Relaxed structures from a DFT study of these cases, among others:
- the reaction 1/2 H2(g) → H(surface) on a rearranged form of bare β-Ga2O3(010), after adsorbing 2.9 H per nm²
- the reaction H(g) → H(surface) on a rearranged form of bare β-Ga2O3(010), after adsorbing 2.9 H per nm²
- the removal of one surface atom as H2O(g) on a rearranged form of bare β-Ga2O3(010), after adsorbing 2.9 H per nm²
- the reaction 1/2 H2(g) → H(surface) on a rearranged form of bare β-Ga2O3(010), after adsorbing 7.3 H per nm²
- the reaction H(g) → H(surface) on a rearranged form of bare β-Ga2O3(010), after adsorbing 7.3 H per nm²
- the removal of one surface atom as H2O(g) on a rearranged form of bare β-Ga2O3(010), after adsorbing 7.3 H per nm²
- the reaction 1/2 H2(g) → H(surface) on a rearranged form of bare β-Ga2O3(010), after adsorbing 10.2 H per nm²
- the reaction H(g) → H(surface) on a rearranged form of bare β-Ga2O3(010), after adsorbing 10.2 H per nm²

They can include metastable forms and reference structures, such as a clean host or a free molecule. Learned potentials proposed many of the starting structures, and made any amorphous part.

The starting surface (48 Ga and 72 O atoms), relaxed in r2SCAN+rVV10 with the first 40 atoms held:
120
Lattice="11.595 0 0 -2.9132 11.8541 0 0 0 27" pbc="T T F"
O 1.456 0.069 2.014
O 7.253 0.069 2.014
O 1.499 3.641 2.036
O 7.296 3.641 2.036
O 4.134 3.983 2
O 9.931 3.983 2
O -1.263 7.878 2.001
O 4.535 7.878 2.001
O 1.372 8.219 2.036
O 7.17 8.219 2.036
O 1.416 11.791 2.014
O 7.213 11.791 2.014
Ga 1.415 1.8 2.404
Ga 7.213 1.8 2.404
Ga -0.049 4.481 2.366
Ga 5.748 4.481 2.366
Ga 2.92 7.38 2.366
Ga 8.718 7.38 2.366
Ga 1.456 10.06 2.404
Ga 7.253 10.06 2.404
Ga 4.34 0.983 3.488
Ga 10.137 0.983 3.488
Ga 3.006 4.064 3.47
Ga 8.803 4.064 3.47
Ga -0.135 7.796 3.471
Ga 5.663 7.796 3.471
Ga -1.469 10.877 3.488
Ga 4.329 10.877 3.488
O 0.099 5.854 3.574
O 5.896 5.854 3.574
O 2.772 6.006 3.574
O 8.57 6.006 3.574
O 0.068 2.008 3.723
O 5.866 2.008 3.723
O 2.818 2.07 3.684
O 8.616 2.07 3.684
O 0.053 9.79 3.684
O 5.85 9.79 3.684
O 2.803 9.852 3.722
O 8.6 9.852 3.722
O 4.308 0.033 5.117
O 10.106 0.032 5.117
O 1.589 3.893 5.133
O 7.386 3.892 5.133
O 4.187 4.089 5.069
O 9.984 4.089 5.069
O -1.314 7.771 5.07
O 4.483 7.771 5.07
O 1.283 7.968 5.132
O 7.08 7.968 5.133
O -1.438 11.829 5.116
O 4.36 11.828 5.117
Ga 1.363 1.903 5.187
Ga 7.16 1.903 5.187
Ga 0.024 4.911 5.188
Ga 5.821 4.912 5.188
Ga 2.848 6.949 5.188
Ga 8.646 6.949 5.188
Ga 1.506 9.957 5.186
Ga 7.304 9.957 5.186
O 2.795 2.074 6.607
O 8.592 2.073 6.606
Ga 3.059 4.077 6.615
Ga 8.857 4.076 6.614
Ga -0.186 7.784 6.617
Ga 5.611 7.783 6.617
O 0.075 9.788 6.605
O 5.872 9.787 6.606
Ga 4.367 1.062 6.657
Ga 10.165 1.062 6.656
O 0.151 1.974 6.674
O 5.948 1.973 6.675
O 0.047 5.889 6.722
O 5.845 5.889 6.722
O 2.822 5.97 6.72
O 8.62 5.97 6.72
O 2.718 9.888 6.674
O 8.516 9.886 6.674
Ga -1.498 10.798 6.655
Ga 4.3 10.798 6.656
Ga 1.448 1.902 8.055
Ga 7.247 1.9 8.055
O 4.265 3.847 8.106
O 10.064 3.847 8.105
O -1.399 8.014 8.103
O 4.4 8.015 8.104
Ga 1.419 9.96 8.053
Ga 7.219 9.959 8.053
O 4.335 0.022 8.172
O 10.134 0.021 8.171
O -1.467 11.838 8.17
O 4.331 11.837 8.172
O 1.561 3.799 8.273
O 7.359 3.797 8.272
Ga 0.016 4.873 8.301
Ga 5.814 4.871 8.3
Ga 2.851 6.989 8.297
Ga 8.649 6.987 8.298
O 1.304 8.061 8.266
O 7.103 8.06 8.268
Ga 2.89 0.003 9.38
Ga 8.69 0.002 9.38
O 2.52 1.817 9.645
O 8.322 1.816 9.643
Ga 3.089 3.819 9.645
Ga 8.89 3.816 9.644
O 2.857 5.819 9.641
O 8.654 5.816 9.64
O 0.008 6.047 9.642
O 5.806 6.044 9.642
Ga -0.229 8.045 9.645
Ga 5.573 8.045 9.645
O 0.344 10.042 9.642
O 6.147 10.042 9.644
Ga 4.331 5.932 10.858
Ga 10.127 5.932 10.858
O 4.05 4.149 11.155
O 9.853 4.147 11.153
O -1.195 7.716 11.152
O 4.611 7.715 11.155

The surface at one coverage (48 Ga, 4 H and 72 O atoms), relaxed in r2SCAN+rVV10 with the first 40 atoms held:
124
Lattice="11.595 0 0 -2.9132 11.8541 0 0 0 27" pbc="T T F"
O 1.456 0.069 2.014
O 7.253 0.069 2.014
O 1.499 3.641 2.036
O 7.296 3.641 2.036
O 4.134 3.983 2
O 9.931 3.983 2
O -1.263 7.878 2.001
O 4.535 7.878 2.001
O 1.372 8.219 2.036
O 7.17 8.219 2.036
O 1.416 11.791 2.014
O 7.213 11.791 2.014
Ga 1.415 1.8 2.404
Ga 7.213 1.8 2.404
Ga -0.049 4.481 2.366
Ga 5.748 4.481 2.366
Ga 2.92 7.38 2.366
Ga 8.718 7.38 2.366
Ga 1.456 10.06 2.404
Ga 7.253 10.06 2.404
Ga 4.34 0.983 3.488
Ga 10.137 0.983 3.488
Ga 3.006 4.064 3.47
Ga 8.803 4.064 3.47
Ga -0.135 7.796 3.471
Ga 5.663 7.796 3.471
Ga -1.469 10.877 3.488
Ga 4.329 10.877 3.488
O 0.099 5.854 3.574
O 5.896 5.854 3.574
O 2.772 6.006 3.574
O 8.57 6.006 3.574
O 0.068 2.008 3.723
O 5.866 2.008 3.723
O 2.818 2.07 3.684
O 8.616 2.07 3.684
O 0.053 9.79 3.684
O 5.85 9.79 3.684
O 2.803 9.852 3.722
O 8.6 9.852 3.722
O 4.19 4.106 5.049
O 9.989 4.106 5.042
O 10.12 0.018 5.127
O 1.567 3.897 5.111
O 7.369 3.895 5.116
O -1.317 7.761 5.077
O 4.481 7.765 5.071
O 1.292 7.971 5.134
O 7.1 7.963 5.135
O -1.4 11.831 5.129
O 1.396 11.849 5.087
O 4.379 11.83 5.109
Ga 1.301 1.887 5.206
Ga 7.145 1.883 5.246
Ga 0.016 4.937 5.182
Ga 5.821 4.929 5.176
Ga 8.649 6.933 5.207
Ga 2.848 6.952 5.201
Ga 1.552 9.937 5.227
Ga 7.352 9.956 5.239
Ga 8.812 4.014 6.514
Ga 2.997 4.076 6.508
Ga 4.324 1.049 6.581
O 2.76 2.094 6.593
O 8.568 2.076 6.619
Ga -0.186 7.828 6.602
Ga 5.628 7.845 6.584
O 5.939 9.737 6.65
O 8.661 9.86 6.649
Ga 4.43 10.814 6.645
Ga 10.1 1.007 6.702
O 0.094 1.954 6.698
O 5.888 1.967 6.692
O 0.078 5.941 6.694
O 5.852 5.944 6.697
O 0.146 9.74 6.701
O 2.841 9.853 6.655
Ga -1.366 10.837 6.689
O 8.603 5.942 6.751
O 2.824 5.976 6.75
O 4.223 3.923 8.023
O 10.032 3.952 8.025
O 1.179 11.807 8.027
O 7.235 0.002 8.124
Ga 1.435 1.919 8.076
O 1.471 3.848 8.118
O 1.419 0.067 8.185
O 7.219 3.795 8.155
Ga 5.742 4.896 8.202
O -1.306 7.805 8.197
O 4.485 7.831 8.202
Ga 7.696 9.948 8.25
Ga 1.785 9.973 8.191
O 7.073 11.748 8.172
Ga 6.982 1.866 8.306
Ga -0.039 4.949 8.261
Ga 2.877 6.896 8.397
Ga 8.699 6.897 8.372
O 1.393 8.061 8.37
O 7.175 8.057 8.355
Ga 2.915 4.037 9.377
Ga 8.742 3.956 9.351
O 2.732 2.197 9.605
O 8.508 2.171 9.644
Ga -0.059 7.617 9.648
Ga 5.708 7.752 9.61
Ga 3.995 0.801 9.679
O 8.499 5.71 9.785
O 0.038 5.833 9.792
O 3.031 5.762 9.809
O 5.996 5.878 9.755
O 8.711 9.937 9.759
Ga 9.614 0.652 9.921
O 5.767 1.32 9.853
O 2.457 10.305 9.869
Ga 3.858 11.461 9.938
H 7.007 5.782 9.951
Ga -2.049 11.512 9.96
O -0.234 1.065 10.314
O 5.479 11.396 10.69
O -0.207 11.577 10.651
H -0.133 8.631 10.791
H 5.62 8.585 10.873
H 0.157 10.713 10.895

The starting surface (48 Ga and 72 O atoms), relaxed in r2SCAN+rVV10 with the first 40 atoms held:
120
Lattice="11.595 0 0 -2.9132 11.8541 0 0 0 27" pbc="T T F"
O 1.456 0.069 2.014
O 7.253 0.069 2.014
O 1.499 3.641 2.036
O 7.296 3.641 2.036
O 4.134 3.983 2
O 9.931 3.983 2
O -1.263 7.878 2.001
O 4.535 7.878 2.001
O 1.372 8.219 2.036
O 7.17 8.219 2.036
O 1.416 11.791 2.014
O 7.213 11.791 2.014
Ga 1.415 1.8 2.404
Ga 7.213 1.8 2.404
Ga -0.049 4.481 2.366
Ga 5.748 4.481 2.366
Ga 2.92 7.38 2.366
Ga 8.718 7.38 2.366
Ga 1.456 10.06 2.404
Ga 7.253 10.06 2.404
Ga 4.34 0.983 3.488
Ga 10.137 0.983 3.488
Ga 3.006 4.064 3.47
Ga 8.803 4.064 3.47
Ga -0.135 7.796 3.471
Ga 5.663 7.796 3.471
Ga -1.469 10.877 3.488
Ga 4.329 10.877 3.488
O 0.099 5.854 3.574
O 5.896 5.854 3.574
O 2.772 6.006 3.574
O 8.57 6.006 3.574
O 0.068 2.008 3.723
O 5.866 2.008 3.723
O 2.818 2.07 3.684
O 8.616 2.07 3.684
O 0.053 9.79 3.684
O 5.85 9.79 3.684
O 2.803 9.852 3.722
O 8.6 9.852 3.722
O 1.493 0 5.09
O 4.291 0.006 5.09
O 7.291 0 5.09
O 10.088 0.006 5.09
O 1.561 3.88 5.127
O 7.359 3.88 5.127
O 4.184 4.069 5.061
O 9.981 4.07 5.061
O -1.313 7.791 5.061
O 4.484 7.791 5.061
O 1.31 7.98 5.127
O 7.107 7.98 5.127
Ga 1.327 1.908 5.244
Ga 7.125 1.907 5.244
Ga 0.006 4.92 5.195
Ga 5.803 4.92 5.195
Ga 2.865 6.941 5.195
Ga 8.663 6.94 5.195
Ga 1.544 9.953 5.244
Ga 7.342 9.953 5.244
Ga 4.322 1.014 6.603
Ga 10.12 1.013 6.604
Ga 3.001 4.026 6.554
Ga 8.798 4.026 6.554
Ga -0.13 7.835 6.554
Ga 5.668 7.834 6.554
Ga -1.451 10.847 6.604
Ga 4.346 10.847 6.603
O 0.144 1.863 6.738
O 5.942 1.863 6.737
O 2.767 2.053 6.672
O 8.565 2.053 6.672
O 0.036 5.927 6.708
O 2.835 5.933 6.708
O 5.834 5.927 6.708
O 8.632 5.933 6.708
O 0.104 9.807 6.672
O 5.902 9.807 6.672
O 2.727 9.996 6.737
O 8.524 9.997 6.737
O 1.51 3.864 8.114
O 4.26 3.925 8.076
O 7.307 3.864 8.114
O 10.057 3.925 8.076
O -1.389 7.936 8.076
O 4.408 7.936 8.076
O 1.361 7.996 8.114
O 7.158 7.996 8.113
O 4.229 0.079 8.224
O 10.026 0.08 8.225
O -1.358 11.78 8.225
O 4.44 11.781 8.224
Ga 1.322 1.869 8.328
Ga 7.12 1.869 8.328
Ga 5.785 4.95 8.31
Ga -0.012 4.95 8.31
Ga 2.883 6.91 8.31
Ga 8.68 6.911 8.31
Ga 1.549 9.991 8.327
Ga 7.346 9.992 8.327
Ga 4.377 1.452 9.431
Ga 10.174 1.454 9.431
Ga 2.912 4.134 9.394
Ga 8.71 4.134 9.394
Ga -0.042 7.726 9.394
Ga 5.756 7.726 9.395
Ga -1.506 10.406 9.431
Ga 4.291 10.407 9.431
O 0.194 1.952 9.797
O 5.991 1.952 9.797
O 2.829 2.293 9.763
O 8.626 2.293 9.763
O 2.872 5.864 9.784
O 8.669 5.865 9.784
O -0.002 5.996 9.784
O 5.796 5.996 9.784
O 0.042 9.567 9.764
O 5.839 9.567 9.763
O 2.677 9.908 9.796
O 8.474 9.906 9.796

The surface at one coverage (48 Ga, 10 H and 72 O atoms), relaxed in r2SCAN+rVV10 with the first 40 atoms held:
130
Lattice="11.595 0 0 -2.9132 11.8541 0 0 0 27" pbc="T T F"
O 1.456 0.069 2.014
O 7.253 0.069 2.014
O 1.499 3.641 2.036
O 7.296 3.641 2.036
O 4.134 3.983 2
O 9.931 3.983 2
O -1.263 7.878 2.001
O 4.535 7.878 2.001
O 1.372 8.219 2.036
O 7.17 8.219 2.036
O 1.416 11.791 2.014
O 7.213 11.791 2.014
Ga 1.415 1.8 2.404
Ga 7.213 1.8 2.404
Ga -0.049 4.481 2.366
Ga 5.748 4.481 2.366
Ga 2.92 7.38 2.366
Ga 8.718 7.38 2.366
Ga 1.456 10.06 2.404
Ga 7.253 10.06 2.404
Ga 4.34 0.983 3.488
Ga 10.137 0.983 3.488
Ga 3.006 4.064 3.47
Ga 8.803 4.064 3.47
Ga -0.135 7.796 3.471
Ga 5.663 7.796 3.471
Ga -1.469 10.877 3.488
Ga 4.329 10.877 3.488
O 0.099 5.854 3.574
O 5.896 5.854 3.574
O 2.772 6.006 3.574
O 8.57 6.006 3.574
O 0.068 2.008 3.723
O 5.866 2.008 3.723
O 2.818 2.07 3.684
O 8.616 2.07 3.684
O 0.053 9.79 3.684
O 5.85 9.79 3.684
O 2.803 9.852 3.722
O 8.6 9.852 3.722
O 4.192 4.057 5.035
O 9.999 4.069 5.037
O -1.32 7.8 5.043
O 4.299 0.032 5.126
O 10.1 0.028 5.121
O 1.573 3.869 5.104
O 7.376 3.874 5.092
O 4.501 7.791 5.088
O 1.308 7.995 5.116
O 7.103 7.991 5.145
O -1.427 11.812 5.133
O 4.371 11.824 5.121
Ga 1.341 1.87 5.221
Ga 7.14 1.881 5.214
Ga 0.024 4.908 5.18
Ga 5.813 4.898 5.157
Ga 2.872 6.965 5.189
Ga 8.651 6.961 5.184
Ga 1.543 9.977 5.233
Ga 7.329 9.966 5.236
Ga 2.994 4.036 6.506
Ga 8.814 4.044 6.507
Ga -0.14 7.829 6.522
O 8.582 2.059 6.638
Ga 5.669 7.817 6.627
Ga 4.34 1.029 6.679
Ga 10.146 1.034 6.666
O 0.163 1.899 6.715
O 5.941 1.917 6.7
O 2.766 2.046 6.66
O 0.069 5.938 6.672
O 2.834 5.936 6.687
O 5.862 5.91 6.656
O 8.62 5.945 6.691
O 0.103 9.799 6.683
O 5.895 9.797 6.662
O 2.729 9.966 6.736
Ga -1.472 10.825 6.695
Ga 4.343 10.834 6.677
O 8.506 9.962 6.75
O 4.259 3.925 7.985
O 7.362 3.852 8.036
O 10.096 3.992 8.006
O -1.407 7.875 8.032
O 1.523 3.885 8.088
O 1.382 7.973 8.121
O 7.295 0.006 8.229
Ga 1.38 1.885 8.211
Ga 7.186 1.895 8.181
Ga 5.802 4.865 8.165
O 4.458 7.8 8.152
O 7.093 7.962 8.248
Ga 1.513 9.973 8.237
Ga 7.267 9.993 8.242
O 4.277 0.06 8.272
O 10.105 0.1 8.258
Ga 0.025 4.995 8.281
Ga 2.888 6.865 8.314
Ga 8.635 6.917 8.293
O -1.388 11.809 8.278
Ga 2.973 4.071 9.338
Ga 8.802 4.064 9.316
Ga -0.082 7.769 9.345
O 5.844 2.097 9.648
Ga 5.599 7.872 9.648
O 5.903 9.822 9.556
O 0.056 2.081 9.676
O 2.793 2.256 9.688
O 8.601 2.265 9.691
O 5.957 5.824 9.707
O 0.096 9.595 9.693
O 8.652 9.816 9.694
O 2.864 9.861 9.67
Ga 4.236 1.073 9.845
Ga 10.038 1.066 9.847
O 2.948 5.793 9.781
O 8.547 5.792 9.766
O -0.031 6.031 9.77
Ga 4.467 10.908 9.841
Ga -1.328 10.802 9.861
H 6.927 5.791 9.95
H 6.38 2.031 10.449
H 0.588 2.029 10.481
H 2.364 9.852 10.496
H 8.114 9.889 10.494
H 4.36 11.743 11.129
H 4.291 0.28 11.161
H 10.081 0.281 11.168
H 5.276 7.844 11.159
H -1.332 11.633 11.157

The surface at one coverage (48 Ga, 14 H and 72 O atoms), relaxed in r2SCAN+rVV10 with the first 40 atoms held:
134
Lattice="11.595 0 0 -2.9132 11.8541 0 0 0 27" pbc="T T F"
O 1.456 0.069 2.014
O 7.253 0.069 2.014
O 1.499 3.641 2.036
O 7.296 3.641 2.036
O 4.134 3.983 2
O 9.931 3.983 2
O -1.263 7.878 2.001
O 4.535 7.878 2.001
O 1.372 8.219 2.036
O 7.17 8.219 2.036
O 1.416 11.791 2.014
O 7.213 11.791 2.014
Ga 1.415 1.8 2.404
Ga 7.213 1.8 2.404
Ga -0.049 4.481 2.366
Ga 5.748 4.481 2.366
Ga 2.92 7.38 2.366
Ga 8.718 7.38 2.366
Ga 1.456 10.06 2.404
Ga 7.253 10.06 2.404
Ga 4.34 0.983 3.488
Ga 10.137 0.983 3.488
Ga 3.006 4.064 3.47
Ga 8.803 4.064 3.47
Ga -0.135 7.796 3.471
Ga 5.663 7.796 3.471
Ga -1.469 10.877 3.488
Ga 4.329 10.877 3.488
O 0.099 5.854 3.574
O 5.896 5.854 3.574
O 2.772 6.006 3.574
O 8.57 6.006 3.574
O 0.068 2.008 3.723
O 5.866 2.008 3.723
O 2.818 2.07 3.684
O 8.616 2.07 3.684
O 0.053 9.79 3.684
O 5.85 9.79 3.684
O 2.803 9.852 3.722
O 8.6 9.852 3.722
O 9.989 4.075 5.037
O 4.306 0.018 5.113
O 10.11 0.036 5.127
O 1.579 3.888 5.122
O 7.373 3.882 5.087
O 4.172 4.085 5.077
O -1.298 7.772 5.091
O 4.504 7.785 5.076
O 1.301 7.973 5.128
O 7.105 7.983 5.135
O -1.438 11.827 5.12
O 4.363 11.818 5.126
Ga 1.353 1.895 5.217
Ga 7.147 1.879 5.213
Ga 0.02 4.905 5.162
Ga 5.805 4.897 5.16
Ga 2.87 6.966 5.169
Ga 8.662 6.959 5.192
Ga 1.525 9.951 5.226
Ga 7.324 9.971 5.232
Ga 8.795 4.049 6.502
Ga 4.347 1.053 6.636
O 2.785 2.072 6.622
O 8.579 2.063 6.632
Ga 2.999 4.059 6.596
Ga -0.146 7.798 6.628
Ga 5.69 7.817 6.594
O 0.082 9.776 6.637
Ga 10.164 1.065 6.661
O 0.163 1.982 6.708
O 5.941 1.957 6.686
O 0.076 5.894 6.68
O 5.862 5.911 6.663
O 2.816 5.974 6.697
O 8.614 5.95 6.709
O 5.898 9.793 6.656
O 2.727 9.885 6.723
O 8.51 9.912 6.732
Ga -1.48 10.8 6.653
Ga 4.321 10.803 6.669
O 7.354 3.853 8.049
O 10.072 3.967 7.997
O 4.236 4.014 8.104
O 4.464 7.835 8.103
O 4.346 0.048 8.177
O 10.104 0.103 8.234
Ga 1.423 1.866 8.184
Ga 7.174 1.881 8.175
O 1.656 3.886 8.208
Ga 0.069 4.832 8.184
Ga 5.817 4.884 8.182
Ga 2.832 7.051 8.193
O -1.37 7.774 8.173
O 1.244 7.979 8.214
Ga 1.458 9.992 8.2
Ga 7.288 10.005 8.233
O -1.459 11.818 8.185
O 4.383 11.843 8.209
Ga 8.627 6.897 8.328
O 7.094 7.959 8.262
Ga 8.793 4.038 9.326
O 2.786 2 9.536
O 0.098 9.841 9.535
O 0.042 2.106 9.646
O 5.829 2.053 9.624
Ga 3.128 3.88 9.606
Ga -0.222 7.923 9.646
Ga 5.587 7.929 9.608
O 2.873 9.823 9.629
O 5.919 9.83 9.565
O 8.59 2.242 9.682
O 0.086 5.83 9.72
O 5.939 5.872 9.723
O 2.792 6.005 9.734
O 8.665 9.851 9.666
Ga 4.261 0.937 9.805
Ga 10.047 1.063 9.831
O 8.553 5.759 9.796
Ga -1.352 10.925 9.819
Ga 4.45 10.9 9.824
H 6.896 5.812 10.004
H 0.975 5.777 10.111
H 0.583 2.011 10.442
H 6.347 2.022 10.439
H 3.436 6.283 10.401
H 2.354 9.859 10.444
H 8.146 9.898 10.479
H 4.978 7.836 11.043
H 4.384 0.168 11.126
H 10.084 0.274 11.148
H 3.507 4.016 11.101
H -1.448 11.734 11.122
H 4.354 11.724 11.117
H -0.478 7.852 11.168

The surface at one coverage (48 Ga, 20 H and 72 O atoms), relaxed in r2SCAN+rVV10 with the first 40 atoms held:
140
Lattice="11.595 0 0 -2.9132 11.8541 0 0 0 27" pbc="T T F"
O 1.456 0.069 2.014
O 7.253 0.069 2.014
O 1.499 3.641 2.036
O 7.296 3.641 2.036
O 4.134 3.983 2
O 9.931 3.983 2
O -1.263 7.878 2.001
O 4.535 7.878 2.001
O 1.372 8.219 2.036
O 7.17 8.219 2.036
O 1.416 11.791 2.014
O 7.213 11.791 2.014
Ga 1.415 1.8 2.404
Ga 7.213 1.8 2.404
Ga -0.049 4.481 2.366
Ga 5.748 4.481 2.366
Ga 2.92 7.38 2.366
Ga 8.718 7.38 2.366
Ga 1.456 10.06 2.404
Ga 7.253 10.06 2.404
Ga 4.34 0.983 3.488
Ga 10.137 0.983 3.488
Ga 3.006 4.064 3.47
Ga 8.803 4.064 3.47
Ga -0.135 7.796 3.471
Ga 5.663 7.796 3.471
Ga -1.469 10.877 3.488
Ga 4.329 10.877 3.488
O 0.099 5.854 3.574
O 5.896 5.854 3.574
O 2.772 6.006 3.574
O 8.57 6.006 3.574
O 0.068 2.008 3.723
O 5.866 2.008 3.723
O 2.818 2.07 3.684
O 8.616 2.07 3.684
O 0.053 9.79 3.684
O 5.85 9.79 3.684
O 2.803 9.852 3.722
O 8.6 9.852 3.722
O 4.312 0.033 5.122
O 10.104 0.028 5.116
O 1.572 3.892 5.117
O 7.374 3.887 5.12
O 4.163 4.09 5.081
O 9.975 4.087 5.066
O -1.304 7.78 5.065
O 4.505 7.772 5.083
O 1.297 7.975 5.128
O 7.096 7.969 5.118
O -1.435 11.829 5.116
O 4.356 11.825 5.121
Ga 1.35 1.898 5.216
Ga 7.152 1.894 5.216
Ga 0.012 4.91 5.187
Ga 5.802 4.894 5.165
Ga 2.868 6.966 5.164
Ga 8.659 6.957 5.181
Ga 1.52 9.967 5.223
Ga 7.319 9.96 5.216
Ga 4.353 1.074 6.643
Ga 10.155 1.061 6.642
O 2.78 2.074 6.623
O 8.576 2.066 6.628
Ga 2.975 4.062 6.598
Ga 8.809 4.065 6.576
Ga -0.138 7.803 6.573
Ga 5.69 7.792 6.598
O 5.891 9.777 6.629
Ga -1.482 10.796 6.641
Ga 4.317 10.778 6.641
O 0.147 1.978 6.695
O 5.948 1.987 6.705
O 0.06 5.897 6.714
O 5.874 5.881 6.691
O 2.805 5.979 6.688
O 8.623 5.973 6.707
O 0.1 9.796 6.651
O 2.718 9.877 6.705
O 8.524 9.879 6.698
O 4.223 4.021 8.105
O 10.028 3.988 8.085
O 4.459 7.819 8.123
O -1.355 7.89 8.078
O 10.137 0.034 8.173
O 4.329 0.07 8.195
Ga 7.205 1.839 8.171
Ga 1.394 1.897 8.177
O 1.612 3.881 8.178
O 7.429 3.873 8.196
Ga 5.845 4.823 8.192
Ga 2.828 7.025 8.192
O 1.257 8.006 8.244
O 7.067 7.963 8.192
Ga 1.491 10.028 8.209
Ga 7.278 9.973 8.178
O -1.459 11.83 8.168
O 4.348 11.798 8.176
Ga 0.037 4.894 8.293
Ga 8.653 6.958 8.289
Ga 8.864 3.823 9.525
Ga -0.212 8.035 9.528
O 0.001 2.049 9.636
O 2.743 2.039 9.557
O 8.575 1.975 9.559
O 5.83 2.058 9.618
Ga 3.09 3.93 9.603
H -0.024 5.672 9.618
H 8.701 6.186 9.616
Ga 5.636 7.925 9.585
O 5.939 9.828 9.555
O 8.671 9.813 9.638
O 0.093 9.895 9.623
O 2.897 9.86 9.565
O 2.714 5.919 9.658
O 5.973 5.877 9.708
Ga 10.062 0.912 9.803
Ga 4.239 0.996 9.807
Ga 4.46 10.901 9.804
Ga -1.414 10.969 9.799
H 2.708 9.219 10.279
H 0.543 1.985 10.434
H 6.354 1.985 10.427
H 5.432 5.55 10.437
H 8.125 9.873 10.433
H 2.558 6.389 10.495
H 8.98 4.385 10.938
H -0.376 7.466 10.931
H 10.164 0.139 11.125
H 3.686 4.025 11.052
H 5.214 7.827 11.096
H -1.489 11.747 11.121
H 4.375 11.686 11.124
H 4.352 0.267 11.154
H 0.592 9.941 11.414
O 2.555 7.929 11.535
H 3.439 7.984 11.92
H 1.948 8.505 12.065
O 0.815 9.74 12.348
H 1.131 10.578 12.697

The surface at one coverage (48 Ga, 28 H and 72 O atoms), relaxed in r2SCAN+rVV10 with the first 40 atoms held:
148
Lattice="11.595 0 0 -2.9132 11.8541 0 0 0 27" pbc="T T F"
O 1.456 0.069 2.014
O 7.253 0.069 2.014
O 1.499 3.641 2.036
O 7.296 3.641 2.036
O 4.134 3.983 2
O 9.931 3.983 2
O -1.263 7.878 2.001
O 4.535 7.878 2.001
O 1.372 8.219 2.036
O 7.17 8.219 2.036
O 1.416 11.791 2.014
O 7.213 11.791 2.014
Ga 1.415 1.8 2.404
Ga 7.213 1.8 2.404
Ga -0.049 4.481 2.366
Ga 5.748 4.481 2.366
Ga 2.92 7.38 2.366
Ga 8.718 7.38 2.366
Ga 1.456 10.06 2.404
Ga 7.253 10.06 2.404
Ga 4.34 0.983 3.488
Ga 10.137 0.983 3.488
Ga 3.006 4.064 3.47
Ga 8.803 4.064 3.47
Ga -0.135 7.796 3.471
Ga 5.663 7.796 3.471
Ga -1.469 10.877 3.488
Ga 4.329 10.877 3.488
O 0.099 5.854 3.574
O 5.896 5.854 3.574
O 2.772 6.006 3.574
O 8.57 6.006 3.574
O 0.068 2.008 3.723
O 5.866 2.008 3.723
O 2.818 2.07 3.684
O 8.616 2.07 3.684
O 0.053 9.79 3.684
O 5.85 9.79 3.684
O 2.803 9.852 3.722
O 8.6 9.852 3.722
O 4.312 0.04 5.116
O 10.11 0.04 5.116
O 1.556 3.878 5.128
O 7.353 3.878 5.128
O 4.168 4.066 5.065
O 9.965 4.066 5.065
O -1.295 7.763 5.071
O 4.503 7.763 5.071
O 1.296 7.963 5.114
O 7.094 7.962 5.115
O -1.434 11.83 5.123
O 4.364 11.83 5.122
Ga 1.34 1.881 5.228
Ga 7.137 1.881 5.228
Ga -0.006 4.901 5.159
Ga 5.792 4.902 5.159
Ga 2.865 6.962 5.195
Ga 8.663 6.962 5.195
Ga 1.521 9.961 5.218
Ga 7.319 9.961 5.218
Ga 2.959 4.067 6.535
Ga 8.756 4.067 6.535
Ga 4.371 1.059 6.644
Ga 10.168 1.059 6.644
Ga -0.125 7.815 6.603
Ga 5.672 7.815 6.603
O 0.099 9.796 6.609
O 5.896 9.796 6.609
O 0.171 1.975 6.736
O 5.968 1.975 6.736
O 2.783 2.085 6.665
O 8.58 2.085 6.665
O 0.003 5.874 6.688
O 2.797 5.947 6.711
O 5.8 5.874 6.688
O 8.594 5.947 6.711
O 2.73 9.888 6.688
O 8.527 9.888 6.688
Ga -1.474 10.787 6.651
Ga 4.323 10.787 6.651
O 4.18 3.965 8.068
O 9.977 3.965 8.068
O -1.382 7.857 8.065
O 4.416 7.857 8.065
O 4.346 0.025 8.161
O 10.143 0.025 8.161
Ga 1.447 1.822 8.231
Ga 7.244 1.822 8.231
O 1.515 3.905 8.171
O 7.313 3.905 8.171
Ga -0.073 4.916 8.225
Ga 5.725 4.916 8.225
O 1.247 7.965 8.154
O 7.044 7.965 8.154
Ga 1.49 9.95 8.18
Ga 7.287 9.95 8.18
O -1.419 11.794 8.198
O 4.378 11.794 8.198
Ga 2.819 6.95 8.32
Ga 8.617 6.95 8.32
H 3.918 3.272 8.72
H 9.716 3.272 8.721
H 1.999 4.18 8.981
H 7.797 4.179 8.981
O 2.896 2.072 9.549
O 8.693 2.072 9.549
O 0.14 9.818 9.539
O 5.938 9.818 9.539
O 0.027 2.028 9.594
O 5.825 2.028 9.594
H 2.878 6.139 9.62
H 8.675 6.139 9.62
Ga -0.274 7.94 9.584
Ga 5.524 7.94 9.584
O 2.884 9.803 9.614
O 8.682 9.803 9.614
O 0.135 5.954 9.68
O 5.932 5.954 9.679
Ga 4.309 0.873 9.801
Ga 10.106 0.873 9.801
Ga -1.335 10.871 9.826
Ga 4.462 10.871 9.826
H 2.364 9.817 10.427
H 8.161 9.817 10.427
H 0.437 2.145 10.479
H 6.234 2.146 10.479
H -0.101 5.576 10.571
H 5.697 5.575 10.571
H 2.331 4.461 10.726
H 8.128 4.461 10.725
H 4.372 0.087 11.109
H 10.17 0.087 11.109
H -0.809 7.883 11.051
H 4.99 7.883 11.052
H -1.429 11.679 11.124
H 4.369 11.679 11.124
Ga 2.558 3.006 11.257
Ga 8.354 3.006 11.256
H 1.28 2.32 11.863
H 7.076 2.321 11.862
H 3.897 2.773 12.046
H 9.693 2.772 12.047
H -0.98 4.276 12.137
H 4.82 4.275 12.137
O -0.522 5.133 12.089
O 5.279 5.131 12.089
H -1.193 5.786 12.319
H 4.61 5.784 12.323
